Calculated properties

r2SCAN run on Mg-Cu-In compound MgCu9In2 (space group R-3m, No. 166) finished: small-sphere absorption in water over the 400–700 nm range = 19 μm²/μm³, small-sphere absorption in water over the 700–1350 nm range = 2.6 μm²/μm³
r2SCAN run on Pd2Au5Zn5 (space group C2/m) finished: small-sphere absorption in water over the 400–700 nm range = 27 μm²/μm³, small-sphere absorption in water over the 700–1350 nm range = 1.8 μm²/μm³
r2SCAN run on Y3Rh4Zn (space group P4/mmm) finished: small-sphere absorption in water over the 400–700 nm range = 22 μm²/μm³, small-sphere absorption in water over the 700–1350 nm range = 6.0 μm²/μm³
r2SCAN run on Au-Zn-Al compound Au8Zn2Al3 (space group Cmmm, No. 65) finished: small-sphere absorption in water over the 400–700 nm range = 15 μm²/μm³, small-sphere absorption in water over the 700–1350 nm range = 1.8 μm²/μm³
r2SCAN+rVV10 run on SbS2O8 (space group P-3m1, No. 164) finished: small-sphere absorption in water over the 400–700 nm range = 7.2 μm²/μm³, small-sphere absorption in water over the 700–1350 nm range = 4.0 μm²/μm³
r2SCAN run on SrCu4As2 (strontium copper arsenide) (space group R-3m, No. 166) finished: small-sphere absorption in water over the 400–700 nm range = 15 μm²/μm³, small-sphere absorption in water over the 700–1350 nm range = 2.8 μm²/μm³
r2SCAN run on Pd-Cu-Au compound PdCu6Au (space group P-6m2, No. 187) finished: small-sphere absorption in water over the 400–700 nm range = 22 μm²/μm³, small-sphere absorption in water over the 700–1350 nm range = 3.8 μm²/μm³
r2SCAN run on Sr-La-Mg-In compound Sr2LaMg2In2 (space group R-3m, No. 166) finished: small-sphere absorption in water over the 400–700 nm range = 27 μm²/μm³, small-sphere absorption in water over the 700–1350 nm range = 6.4 μm²/μm³
r2SCAN run on Sn2InPd2RhY3 (space group Amm2, No. 38) finished: small-sphere absorption in water over the 400–700 nm range = 12 μm²/μm³, small-sphere absorption in water over the 700–1350 nm range = 5.6 μm²/μm³
r2SCAN run on Pt-Cu-Zn compound PtCu4Zn3 (space group Pmma, No. 51) finished: small-sphere absorption in water over the 400–700 nm range = 23 μm²/μm³, small-sphere absorption in water over the 700–1350 nm range = 2.1 μm²/μm³
r2SCAN run on ordered Mg0.5Zn0.5Cu (space group P4/mmm, No. 123) finished: small-sphere absorption in water over the 400–700 nm range = 18 μm²/μm³, small-sphere absorption in water over the 700–1350 nm range = 1.7 μm²/μm³
r2SCAN run on La-Ni-Rh compound La4NiRh (space group P21/m, No. 11) finished: small-sphere absorption in water over the 400–700 nm range = 18 μm²/μm³, small-sphere absorption in water over the 700–1350 nm range = 5.1 μm²/μm³
r2SCAN run on Sc2Pt3 (space group Fdd2) finished: small-sphere absorption in water over the 400–700 nm range = 12 μm²/μm³, small-sphere absorption in water over the 700–1350 nm range = 4.1 μm²/μm³
r2SCAN run on Pd5SnP (space group P4/mmm) finished: small-sphere absorption in water over the 400–700 nm range = 17 μm²/μm³, small-sphere absorption in water over the 700–1350 nm range = 5.1 μm²/μm³
r2SCAN run on LiSr2PtN2 (lithium strontium platinum nitride) (space group Pmmm, No. 47) finished: small-sphere absorption in water over the 400–700 nm range = 20 μm²/μm³, small-sphere absorption in water over the 700–1350 nm range = 2.7 μm²/μm³
r2SCAN run on BaLa5Ag6 (space group Cmmm) finished: small-sphere absorption in water over the 400–700 nm range = 28 μm²/μm³, small-sphere absorption in water over the 700–1350 nm range = 9.1 μm²/μm³